First-principles data

DFT-r2SCAN run on La3Ga3Al in P-1, neutral Al-on-La antisite (next to 2 Al, 6 Ga and 4 La), 28-atom cell, from the pure elements finished: ΔE_f = 1.28 eV